DFT results

Na₂BeSi₅O₁₂ (C2) was studied in r2SCAN, where its formation energy from the elements equals -2.80 eV per atom.
RbMg₈Se₈Br (Pm) was studied in r2SCANh, where its formation energy from the elements equals -1.52 eV per atom.
Within PBE, CeMg₈Zr (P6̄m2) is found to have a formation energy from the elements of 0.02 eV per atom.
Within r2SCAN, LiOsWO₆ (Pbcn) is found to have a formation energy from the elements of -1.83 eV per atom.
Ti₅Fe₄Al₇ (P4mm) was studied in PBE, where its formation energy from the elements equals -0.39 eV per atom.
Within r2SCAN, Na₂Au (P6₃/mcm) (no spin) is found to have a formation energy from the elements of -0.20 eV per atom.
Within r2SCAN+rVV10, LuGaBr (P3̄m1) is found to have a formation energy from the elements of -1.28 eV per atom.
Within r2SCAN+U, Mn3Ti3O8 (P21/c) is found to have a formation energy from the elements of -2.72 eV per atom.
Co3S4 (Fd-3m) was studied in PBE, where its formation energy from the elements equals -0.45 eV per atom. When Co3S4 (Fd-3m) is measured, the formation enthalpy is -359.2 kJ/mol (298 K).
Within r2SCAN+U, KNiFeF₆ (P4₂/mmc) is found to have a formation energy from the elements of -2.64 eV per atom.
Within r2SCAN+rVV10, V₂PO₄N (Cc) is found to have a formation energy from the elements of -2.24 eV per atom.
Within r2SCAN, BaMnO₂ (Cmcm) is found to have a formation energy from the elements of -2.39 eV per atom.